Relaxed structures from a DFT study of S on Pt's site at the 1/2⟨110⟩ 60° dislocation in Pt (Fm-3m)

They can include metastable forms and reference structures, such as a clean host or a free molecule. Learned potentials proposed many of the starting structures, and made any amorphous part.

The defect in the perfect supercell (Pt242S), relaxed in PBEsol with the first 39 atoms held:
243
Lattice="21.6026 0 1.3858 12.0015 20.3671 1.3858 0 0 8.3149" pbc="T T T"
Pt 7.201 6.789 1.386
Pt 8.801 9.052 1.386
Pt 8.001 4.526 2.772
Pt 9.601 6.789 2.772
Pt 6.401 9.052 2.772
Pt 11.201 9.052 2.772
Pt 17.602 11.315 2.772
Pt 22.403 11.315 2.772
Pt 19.202 13.578 2.772
Pt 20.803 15.841 2.772
Pt 7.201 6.789 4.157
Pt 8.801 9.052 4.157
Pt 20.002 11.315 4.157
Pt 24.803 11.315 4.157
Pt 21.603 13.578 4.157
Pt 8.001 4.526 5.543
Pt 9.601 6.789 5.543
Pt 6.401 9.052 5.543
Pt 11.201 9.052 5.543
Pt 17.602 11.315 5.543
Pt 22.403 11.315 5.543
Pt 19.202 13.578 5.543
Pt 20.803 15.841 5.543
Pt 7.201 6.789 6.929
Pt 8.801 9.052 6.929
Pt 20.002 11.315 6.929
Pt 24.803 11.315 6.929
Pt 21.603 13.578 6.929
Pt 8.001 4.526 8.315
Pt 9.601 6.789 8.315
Pt 6.401 9.052 8.315
Pt 11.201 9.052 8.315
Pt 17.602 11.315 8.315
Pt 22.403 11.315 8.315
Pt 19.202 13.578 8.315
Pt 20.803 15.841 8.315
Pt 20.002 11.315 9.701
Pt 24.803 11.315 9.701
Pt 21.603 13.578 9.701
Pt 2.402 0.001 1.386
Pt 7.208 0.001 1.393
Pt 12.006 0 1.391
Pt 16.8 -0.002 1.383
Pt 4.003 2.26 1.394
Pt 8.805 2.265 1.391
Pt 13.609 2.261 1.392
Pt 18.405 2.265 1.378
Pt 5.602 4.525 1.39
Pt 10.403 4.527 1.388
Pt 15.206 4.523 1.391
Pt 12.001 6.788 1.388
Pt 16.802 6.789 1.391
Pt 13.601 9.051 1.392
Pt 10.402 11.314 1.389
Pt 15.203 11.313 1.39
Pt 12.003 13.575 1.391
Pt 13.602 15.841 1.387
Pt 0.004 0 2.797
Pt 4.821 0.001 2.776
Pt 9.606 0.001 2.78
Pt 14.39 -0.001 2.786
Pt 19.172 0.021 2.832
Pt 1.597 2.263 2.779
Pt 6.405 2.264 2.779
Pt 11.204 2.264 2.776
Pt 16.011 2.257 2.778
Pt 20.802 2.282 2.784
Pt 3.2 4.525 2.777
Pt 12.805 4.524 2.776
Pt 17.599 4.538 2.784
Pt 22.405 4.534 2.78
Pt 4.801 6.788 2.774
Pt 14.401 6.788 2.775
Pt 19.202 6.794 2.777
Pt 24.004 6.791 2.776
Pt 16.002 9.053 2.777
Pt 20.804 9.053 2.774
Pt 25.605 9.052 2.773
Pt 8.002 11.315 2.775
Pt 12.803 11.312 2.777
Pt 27.204 11.314 2.774
Pt 9.605 13.577 2.779
Pt 14.404 13.577 2.771
Pt 24.002 13.578 2.773
Pt 28.802 13.572 2.777
Pt 11.202 15.838 2.773
Pt 16.002 15.842 2.772
Pt 25.602 15.84 2.777
Pt 30.391 15.826 2.774
Pt 12.808 18.101 2.785
Pt 17.607 18.104 2.771
Pt 22.405 18.104 2.777
Pt 27.204 18.104 2.779
Pt 31.996 18.055 2.769
Pt 2.425 -0.001 4.153
Pt 7.214 0.001 4.168
Pt 11.991 0 4.165
Pt 16.784 0.004 4.189
Pt 4.001 2.263 4.164
Pt 8.805 2.265 4.163
Pt 13.603 2.264 4.163
Pt 18.394 2.283 4.185
Pt 5.599 4.525 4.161
Pt 10.402 4.527 4.159
Pt 15.202 4.524 4.162
Pt 20 4.535 4.168
Pt 12.001 6.788 4.159
Pt 16.799 6.802 4.164
Pt 21.604 6.792 4.163
Pt 13.602 9.048 4.161
Pt 18.404 9.056 4.161
Pt 23.204 9.052 4.16
Pt 10.401 11.312 4.162
Pt 15.202 11.315 4.16
Pt 12.008 13.56 4.162
Pt 16.803 13.579 4.157
Pt 26.402 13.577 4.16
Pt 13.605 15.835 4.158
Pt 18.403 15.841 4.157
Pt 23.203 15.84 4.161
Pt 27.998 15.838 4.165
Pt 15.212 18.106 4.158
Pt 20.006 18.104 4.161
Pt 24.801 18.103 4.164
Pt 29.589 18.1 4.168
Pt 4.813 0.001 5.547
Pt 14.381 0.003 5.55
Pt 1.591 2.259 5.549
Pt 6.404 2.264 5.549
Pt 11.203 2.265 5.549
Pt 3.198 4.525 5.548
Pt 12.803 4.526 5.547
Pt 17.594 4.548 5.547
Pt 4.802 6.789 5.545
Pt 14.401 6.787 5.549
Pt 24.003 6.788 5.548
Pt 16.001 9.053 5.55
Pt 20.803 9.052 5.546
Pt 25.604 9.052 5.544
Pt 8 11.317 5.546
Pt 27.204 11.316 5.545
Pt 9.601 13.578 5.548
Pt 14.404 13.573 5.544
Pt 24.003 13.578 5.545
Pt 28.804 13.58 5.548
Pt 11.211 15.821 5.538
Pt 16.006 15.84 5.543
Pt 25.603 15.84 5.55
Pt 30.404 15.845 5.549
Pt 17.609 18.105 5.543
Pt 22.402 18.101 5.549
Pt 9.604 0 5.554
Pt 19.196 0.008 5.59
Pt 16.003 2.263 5.56
Pt 20.788 2.256 5.559
Pt 22.398 4.523 5.551
Pt 19.204 6.793 5.551
Pt 12.805 11.303 5.552
Pt 12.809 18.101 5.553
Pt 27.197 18.105 5.554
Pt 32.007 18.102 5.567
Pt 2.416 0.002 6.921
Pt 7.206 0.001 6.938
Pt 12.002 0.001 6.941
Pt 21.595 -0.001 6.929
Pt 18.402 2.244 6.947
Pt 4.004 2.265 6.934
Pt 8.804 2.264 6.935
Pt 13.604 2.264 6.937
Pt 5.601 4.526 6.931
Pt 10.402 4.526 6.932
Pt 15.203 4.525 6.936
Pt 19.997 4.519 6.936
Pt 12 6.787 6.931
Pt 16.802 6.79 6.939
Pt 21.603 6.789 6.934
Pt 13.602 9.048 6.935
Pt 18.402 9.052 6.933
Pt 23.203 9.053 6.93
Pt 10.401 11.313 6.932
Pt 15.204 11.312 6.933
Pt 12.005 13.567 6.931
Pt 16.802 13.578 6.929
Pt 26.404 13.579 6.933
Pt 13.608 15.834 6.927
Pt 18.403 15.841 6.929
Pt 23.204 15.841 6.933
Pt 28.007 15.848 6.936
Pt 15.211 18.102 6.928
Pt 20.005 18.102 6.934
Pt 24.803 18.103 6.938
Pt 29.609 18.122 6.943
Pt 16.828 0.008 6.95
Pt 0.04 0.027 8.315
Pt 4.805 0.001 8.321
Pt 9.604 0.001 8.324
Pt 14.414 0.002 8.321
Pt 1.609 2.282 8.318
Pt 6.404 2.263 8.321
Pt 11.204 2.264 8.321
Pt 16.015 2.256 8.319
Pt 20.787 2.268 8.312
Pt 3.206 4.53 8.322
Pt 12.805 4.524 8.32
Pt 17.605 4.519 8.321
Pt 22.41 4.538 8.322
Pt 4.803 6.789 8.318
Pt 14.401 6.788 8.32
Pt 19.203 6.787 8.321
Pt 24.006 6.795 8.319
Pt 16.002 9.05 8.321
Pt 20.803 9.053 8.317
Pt 25.604 9.051 8.316
Pt 8.001 11.315 8.316
Pt 12.803 11.312 8.322
Pt 27.203 11.313 8.316
Pt 9.6 13.576 8.318
Pt 14.403 13.575 8.317
Pt 24.002 13.578 8.316
Pt 28.804 13.581 8.319
Pt 11.207 15.826 8.306
Pt 16.003 15.841 8.316
Pt 25.605 15.842 8.32
Pt 30.407 15.853 8.319
Pt 12.81 18.101 8.311
Pt 17.606 18.105 8.317
Pt 22.405 18.104 8.322
Pt 27.212 18.114 8.322
Pt 32.006 18.117 8.314
Pt 20.004 4.528 9.708
Pt 21.603 6.793 9.706
Pt 18.402 9.053 9.704
Pt 23.204 9.055 9.703
Pt 16.802 13.578 9.701
Pt 26.4 13.573 9.703
Pt 18.403 15.841 9.701
Pt 23.204 15.841 9.704
Pt 27.996 15.832 9.707
Pt 15.203 18.105 9.701
Pt 20.006 18.104 9.704
Pt 24.808 18.105 9.707
Pt 29.597 18.119 9.699
S 31.493 20.162 10.273
